Formula, Symmetry, System, Method, Remark, Hole effective mass mh* harmonically averaged over directions [mₑ], experimental value
InNbO4, Cmmm, -, DFT (PBEsol), -, 1.910, -
trigonal lanthanum yttrium oxide (LaYO₃), P3m1, (0001)-plane biaxial strain: -1.2%, TPSS, doubtful, 1.139, -
tetragonal TaGaBa₂O₆, P4/mmm, -, DFT (r2SCAN), -, 1.479, -
hexagonal diamond (carbon), -, under 8 GPa pressure, DFT (PBEsol), -, 0.453, "C (diamond, Fd-3m) at ambient pressure: hole mass 1.1 m_e (300 K)"
CdSnMgO3, P4mm, at 4 GPa, DFT (r2SCAN), -, 0.639, -
tetragonal Sn₂PbSrO₆, I4mm, -, DFT (PBE), doubtful, 1.284, -
rhombohedral YLiPCl, R3m, (0001)-plane biaxial strain: +0.75%, AM05, -, 1.682, -
Cd5Zn2SSe6, R3m, -, DFT (PBE), -, 0.259, -
trigonal Al₄YBN₆, P3m1, under 12 GPa pressure, revPBE, -, 1.020, -
YLuSi2O7, C2/m, -, mBJ, -, 4.059, -
tin selenide (SnSe), -, ultrathin sheet, DFT (PBEsol), doubtful, 0.078, -
trigonal Bi₂Pb₂Se₅, P3̄m1, -, rev-vdW-DF2, -, 0.188, -
orthorhombic Zn₇SSe₆, Imm2, -, PBE+D3(BJ), -, 0.271, -
Pt₂Hf₂Se₃S₅, -, ultrathin sheet, DFT (PBE), -, 0.271, -
cubic HfNF, F4̄3m, -, DFT (r2SCAN), doubtful, 1.293, -
orthorhombic MgNa₂Se₂, Ibam, -, PBEsol+D3(BJ), doubtful, 0.554, -